According to r²SCAN shifted to the HSE06 gap, double perovskite LiBa₂ReO₆ (Fm3̄m) has a direct-transition absorption onset at α = 10 × 10⁴ cm⁻¹ of 3.85 eV, a 589 nm absorption coefficient due to k-conserving transitions of 0.00 per μm and a theoretical maximum power conversion efficiency of a 0.5 μm thick solar cell from direct absorption of 1.0 %.

According to r²SCAN shifted to the HSE06 gap, NaRa₂AmO₆ (Fm3̄m) has a direct-transition absorption onset at α = 10 × 10⁴ cm⁻¹ of 4.50 eV, a 589 nm absorption coefficient due to k-conserving transitions of 0.00 per μm and a theoretical maximum power conversion efficiency of a 0.5 μm thick solar cell from direct absorption of 0.0 %.

According to r²SCAN shifted to the HSE06 gap, NaBa2IO6 (Fm-3m) has a direct-transition absorption onset at α = 10 × 10⁴ cm⁻¹ of 5.88 eV, a 589 nm absorption coefficient due to k-conserving transitions of 0.00 per μm and a theoretical maximum power conversion efficiency of a 0.5 μm thick solar cell from direct absorption of 0.0 %.

According to r²SCAN shifted to the HSE06 gap, K₄Pa₃UO₁₂ (Im3̄m) has a direct-transition absorption onset at α = 10 × 10⁴ cm⁻¹ of 6.20 eV, a 589 nm absorption coefficient due to k-conserving transitions of 0.00 per μm and a theoretical maximum power conversion efficiency of a 0.5 μm thick solar cell from direct absorption of 0.0 %.

According to r²SCAN+U shifted to the HSE06 gap, Ba₂UCmO₆ (Fm3̄m) has a direct-transition absorption onset at α = 10 × 10⁴ cm⁻¹ of 4.27 eV, a 589 nm absorption coefficient due to k-conserving transitions of 0.00 per μm and a theoretical maximum power conversion efficiency of a 0.5 μm thick solar cell from direct absorption of 0.0 %.

According to r²SCAN shifted to the HSE06 gap, K₃ReCl₂F₆ (C2/m) has a direct-transition absorption onset at α = 10 × 10⁴ cm⁻¹ of 2.03 eV and a theoretical maximum power conversion efficiency of a 0.5 μm thick solar cell from direct absorption of 6.2 %.

At the r²SCAN shifted to the HSE06 gap level, Mg₆GeO₈ (Fm3̄m) shows a direct-transition absorption onset at α = 10 × 10⁴ cm⁻¹ of 6.78 eV, a 589 nm absorption coefficient due to k-conserving transitions of 0.00 per μm and a theoretical maximum power conversion efficiency of a 0.5 μm thick solar cell from direct absorption of 0.0 %.

According to r²SCAN shifted to the HSE06 gap, LiSr2MnH6 (Fm-3m) has a direct-transition absorption onset at α = 10 × 10⁴ cm⁻¹ of 4.22 eV, a 589 nm absorption coefficient due to k-conserving transitions of 0.00 per μm and a theoretical maximum power conversion efficiency of a 0.5 μm thick solar cell from direct absorption of 1.1 %.